First-principles data

MgTeCl6 (C2/m, #12); r2SCAN shifted to the HSE06 gap with spin–orbit coupling; lowest photon energy with direct absorption coefficient α_dir ≥ 1 μm⁻¹ 3.38 eV; calculated onset energy in excess of the band gap Eg 0.27 eV; lowest photon energy with direct absorption coefficient α_dir ≥ 10 μm⁻¹ 3.45 eV; α_dir(589 nm) 0.00 per μm; ideal PCE at 0.5 μm absorber thickness (direct transitions only) 1.7 %
Pb2CuO2H2Cl3 (I41/acd, #142); r2SCAN shifted to the HSE06 gap with spin–orbit coupling; lowest photon energy with direct absorption coefficient α_dir ≥ 1 μm⁻¹ 3.08 eV; calculated onset energy in excess of the band gap Eg 0.18 eV; lowest photon energy with direct absorption coefficient α_dir ≥ 10 μm⁻¹ 3.98 eV; α_dir(589 nm) 0.00 per μm; ideal PCE at 0.5 μm absorber thickness (direct transitions only) 3.9 %
Sn2MgCs3Cl9 (P-3m1, #164); r2SCAN+rVV10 shifted to the HSE06 gap; lowest photon energy with direct absorption coefficient α_dir ≥ 1 μm⁻¹ 3.17 eV; calculated onset energy in excess of the band gap Eg 0.04 eV; lowest photon energy with direct absorption coefficient α_dir ≥ 10 μm⁻¹ 3.54 eV; α_dir(589 nm) 0.00 per μm; ideal PCE at 0.5 μm absorber thickness (direct transitions only) 2.9 %
FeMg14CaO16 (P4/mmm, #123); r2SCAN+U shifted to the HSE06 gap; lowest photon energy with direct absorption coefficient α_dir ≥ 1 μm⁻¹ 4.97 eV; calculated onset energy in excess of the band gap Eg 1.29 eV; lowest photon energy with direct absorption coefficient α_dir ≥ 10 μm⁻¹ 5.59 eV; α_dir(589 nm) 0.00 per μm; ideal PCE at 0.5 μm absorber thickness (direct transitions only) 0.0 %
CoLi3H6 (C2/m, #12); r2SCAN shifted to the HSE06 gap; lowest photon energy with direct absorption coefficient α_dir ≥ 1 μm⁻¹ 5.21 eV; calculated onset energy in excess of the band gap Eg 0.70 eV; lowest photon energy with direct absorption coefficient α_dir ≥ 10 μm⁻¹ 5.61 eV; α_dir(589 nm) 0.00 per μm; ideal PCE at 0.5 μm absorber thickness (direct transitions only) 0.0 %
Na2RbH3 (Immm, #71); r2SCAN shifted to the HSE06 gap; lowest photon energy with direct absorption coefficient α_dir ≥ 1 μm⁻¹ 4.19 eV; calculated onset energy in excess of the band gap Eg 0.14 eV; lowest photon energy with direct absorption coefficient α_dir ≥ 10 μm⁻¹ 4.90 eV; α_dir(589 nm) 0.00 per μm; ideal PCE at 0.5 μm absorber thickness (direct transitions only) 0.0 %
Rb2U3HfO12 (R-3m); r2SCAN shifted to the HSE06 gap with spin–orbit coupling; lowest photon energy with direct absorption coefficient α_dir ≥ 1 μm⁻¹ 3.55 eV; calculated onset energy in excess of the band gap Eg 0.27 eV; lowest photon energy with direct absorption coefficient α_dir ≥ 10 μm⁻¹ 4.33 eV; α_dir(589 nm) 0.00 per μm; ideal PCE at 0.5 μm absorber thickness (direct transitions only) 1.1 %
HfCs3F7 (Cm, #8); r2SCAN shifted to the HSE06 gap; lowest photon energy with direct absorption coefficient α_dir ≥ 1 μm⁻¹ 8.31 eV; calculated onset energy in excess of the band gap Eg 0.71 eV; lowest photon energy with direct absorption coefficient α_dir ≥ 10 μm⁻¹ 9.53 eV; α_dir(589 nm) 0.00 per μm; ideal PCE at 0.5 μm absorber thickness (direct transitions only) 0.0 %
Cs2RbK3F6 (C2/m); r2SCAN shifted to the HSE06 gap; lowest photon energy with direct absorption coefficient α_dir ≥ 1 μm⁻¹ 7.87 eV; calculated onset energy in excess of the band gap Eg 0.17 eV; lowest photon energy with direct absorption coefficient α_dir ≥ 10 μm⁻¹ 8.57 eV; α_dir(589 nm) 0.00 per μm; ideal PCE at 0.5 μm absorber thickness (direct transitions only) 0.0 %
NbEu3O7 (P-1, #2); r2SCAN shifted to the HSE06 gap; lowest photon energy with direct absorption coefficient α_dir ≥ 1 μm⁻¹ 3.11 eV; calculated onset energy in excess of the band gap Eg 0.02 eV; lowest photon energy with direct absorption coefficient α_dir ≥ 10 μm⁻¹ 3.14 eV; α_dir(589 nm) 0.00 per μm; ideal PCE at 0.5 μm absorber thickness (direct transitions only) 3.3 %
NaBaPaO4 (Imma); r2SCAN shifted to the HSE06 gap; lowest photon energy with direct absorption coefficient α_dir ≥ 1 μm⁻¹ 5.27 eV; calculated onset energy in excess of the band gap Eg 0.42 eV; lowest photon energy with direct absorption coefficient α_dir ≥ 10 μm⁻¹ 5.69 eV; α_dir(589 nm) 0.00 per μm; ideal PCE at 0.5 μm absorber thickness (direct transitions only) 0.0 %
KRb2CsSb2O5 (Cm, #8); r2SCAN shifted to the HSE06 gap; lowest photon energy with direct absorption coefficient α_dir ≥ 1 μm⁻¹ 3.94 eV; calculated onset energy in excess of the band gap Eg 0.03 eV; lowest photon energy with direct absorption coefficient α_dir ≥ 10 μm⁻¹ 4.16 eV; α_dir(589 nm) 0.00 per μm; ideal PCE at 0.5 μm absorber thickness (direct transitions only) 0.1 %
FeMg3Cl8 (C2/m, #12); r2SCAN+U+rVV10 shifted to the HSE06 gap; lowest photon energy with direct absorption coefficient α_dir ≥ 1 μm⁻¹ 5.27 eV; calculated onset energy in excess of the band gap Eg 1.36 eV; lowest photon energy with direct absorption coefficient α_dir ≥ 10 μm⁻¹ 6.32 eV; α_dir(589 nm) 0.00 per μm; ideal PCE at 0.5 μm absorber thickness (direct transitions only) 0.0 %
CsK4Br5 (Immm); r2SCAN+rVV10 shifted to the HSE06 gap; lowest photon energy with direct absorption coefficient α_dir ≥ 1 μm⁻¹ 5.58 eV; calculated onset energy in excess of the band gap Eg 0.02 eV; lowest photon energy with direct absorption coefficient α_dir ≥ 10 μm⁻¹ 6.39 eV; α_dir(589 nm) 0.00 per μm; ideal PCE at 0.5 μm absorber thickness (direct transitions only) 0.0 %
KNa2LiBr4 (Cmcm); r2SCAN+rVV10 shifted to the HSE06 gap; lowest photon energy with direct absorption coefficient α_dir ≥ 1 μm⁻¹ 5.59 eV; calculated onset energy in excess of the band gap Eg 0.09 eV; lowest photon energy with direct absorption coefficient α_dir ≥ 10 μm⁻¹ 6.39 eV; α_dir(589 nm) 0.00 per μm; ideal PCE at 0.5 μm absorber thickness (direct transitions only) 0.0 %
BiMn2O6As (Pnma, #62); r2SCAN+U shifted to the HSE06 gap; lowest photon energy with direct absorption coefficient α_dir ≥ 1 μm⁻¹ 3.96 eV; calculated onset energy in excess of the band gap Eg 0.84 eV; lowest photon energy with direct absorption coefficient α_dir ≥ 10 μm⁻¹ 4.82 eV; α_dir(589 nm) 0.00 per μm; ideal PCE at 0.5 μm absorber thickness (direct transitions only) 0.7 %
KBeAlH6 (P312); r2SCAN shifted to the HSE06 gap; lowest photon energy with direct absorption coefficient α_dir ≥ 1 μm⁻¹ 5.15 eV; calculated onset energy in excess of the band gap Eg 1.49 eV; lowest photon energy with direct absorption coefficient α_dir ≥ 10 μm⁻¹ 5.48 eV; α_dir(589 nm) 0.00 per μm; ideal PCE at 0.5 μm absorber thickness (direct transitions only) 0.0 %
ScGeF7 (P21/m); r2SCAN shifted to the HSE06 gap; lowest photon energy with direct absorption coefficient α_dir ≥ 1 μm⁻¹ 8.28 eV; calculated onset energy in excess of the band gap Eg 0.39 eV; lowest photon energy with direct absorption coefficient α_dir ≥ 10 μm⁻¹ 8.72 eV; α_dir(589 nm) 0.00 per μm; ideal PCE at 0.5 μm absorber thickness (direct transitions only) 0.0 %
C10H2F4 (P21/c, #14); r2SCAN+rVV10 shifted to the HSE06 gap; lowest photon energy with direct absorption coefficient α_dir ≥ 1 μm⁻¹ 3.98 eV; calculated onset energy in excess of the band gap Eg 0.26 eV; lowest photon energy with direct absorption coefficient α_dir ≥ 10 μm⁻¹ 4.04 eV; α_dir(589 nm) 0.00 per μm; ideal PCE at 0.5 μm absorber thickness (direct transitions only) 0.0 %
SrMnP2O7 (strontium manganese pyrophosphate) (P21/c, #14); r2SCAN+U shifted to the HSE06 gap; lowest photon energy with direct absorption coefficient α_dir ≥ 1 μm⁻¹ 6.31 eV; calculated onset energy in excess of the band gap Eg 0.87 eV; lowest photon energy with direct absorption coefficient α_dir ≥ 10 μm⁻¹ 7.96 eV; α_dir(589 nm) 0.00 per μm; ideal PCE at 0.5 μm absorber thickness (direct transitions only) 0.0 %
Zn2B2O5 (P-1, #2); r2SCAN shifted to the HSE06 gap; lowest photon energy with direct absorption coefficient α_dir ≥ 1 μm⁻¹ 6.25 eV; calculated onset energy in excess of the band gap Eg 0.50 eV; lowest photon energy with direct absorption coefficient α_dir ≥ 10 μm⁻¹ 7.68 eV; α_dir(589 nm) 0.00 per μm; ideal PCE at 0.5 μm absorber thickness (direct transitions only) 0.0 %
LaKO2 (P63/mmc, #194); r2SCAN shifted to the HSE06 gap; lowest photon energy with direct absorption coefficient α_dir ≥ 1 μm⁻¹ 5.30 eV; calculated onset energy in excess of the band gap Eg 0.06 eV; lowest photon energy with direct absorption coefficient α_dir ≥ 10 μm⁻¹ 5.70 eV; α_dir(589 nm) 0.00 per μm; ideal PCE at 0.5 μm absorber thickness (direct transitions only) 0.0 %
YSbO4 (C2/c, #15); r2SCAN shifted to the HSE06 gap; lowest photon energy with direct absorption coefficient α_dir ≥ 1 μm⁻¹ 4.40 eV; calculated onset energy in excess of the band gap Eg 0.28 eV; lowest photon energy with direct absorption coefficient α_dir ≥ 10 μm⁻¹ 5.28 eV; α_dir(589 nm) 0.00 per μm; ideal PCE at 0.5 μm absorber thickness (direct transitions only) 0.0 %
C14H10BrF3O4 (P-1, #2); r2SCAN+rVV10 shifted to the HSE06 gap; lowest photon energy with direct absorption coefficient α_dir ≥ 1 μm⁻¹ 3.68 eV; calculated onset energy in excess of the band gap Eg 0.12 eV; lowest photon energy with direct absorption coefficient α_dir ≥ 10 μm⁻¹ 3.71 eV; α_dir(589 nm) 0.00 per μm; ideal PCE at 0.5 μm absorber thickness (direct transitions only) 0.7 %